We ran r2SCAN on Pd2Au3Ag(100) (C2/m) (11.6 Å film) and found that its work function φ is 5.15 eV.